DFT results

1. Ag$_{4}$AsO$_{4}$Cl (I$\bar{4}$, tetragonal): HSE06 hybrid DFT calculated smallest valence-to-conduction band separation at the same k-point 1.87 eV
2. CdTlO$_{2}$Cl (P$\bar{3}$m1, trigonal): rev-vdW-DF2 magnetic moment per atom 0.0 μB per atom
3. GaCuI$_{4}$ (I$\bar{4}$, tetragonal): HSE06 hybrid DFT calculated smallest valence-to-conduction band separation at the same k-point 3.04 eV
4. Tl$_{2}$NiLu$_{6}$ (Immm, orthorhombic): r2SCAN meta-GGA ρ 10.95 g/cm^3, formation energy with respect to competing phases 33 meV atom⁻¹, cohesive energy E$_{c}$ 4.17 eV/atom, DOS at E$_{F}$ 0.76 per eV per atom
5. Mg2FeWO6 (P1): r2SCAN+U mean atomic volume 11 Å³ per atom
6. NbKSe$_{2}$ (P6$_{3}$/mmc, hexagonal): r2SCAN meta-GGA magnetic moment per atom 0.0 μB per atom
7. ZnCuZr (Imma, orthorhombic): r2SCAN meta-GGA highest magnetic moment on any atom 0.76 Bohr magnetons, μ$_{0M}$ 0.32 T, modulus of the electron spin polarization P(E$_{F}$) 4 %, E(lowest non-FM order) − E(FM) 39 meV per magnetic atom
8. MgVP2O7 (C2): r2SCAN+U magnetic moment per atom 0.0 μB per atom
9. half-Heusler SnCoV: the RPA on formation and cohesion (on PBE's orbitals) formation energy E$_{f}$ at the RPA level -0.22 eV/atom, E$_{coh}$ (RPA) 4.34 eV/atom
10. cesium azide (CsN$_{3}$) (R$\bar{3}$m, rhombohedral): r2SCAN+rVV10 magnetic moment per atom 0.0 μB per atom
11. Li2ThTeO6 (P21): r2SCAN meta-GGA magnetic moment per atom 0.0 μB per atom
12. ArSi$_{2}$O$_{4}$ (F$\bar{4}$3m, cubic): r2SCAN meta-GGA ρ 2.57 g/cm^3, formation energy with respect to competing phases 71 meV atom⁻¹, cohesive energy E$_{c}$ 5.48 eV/atom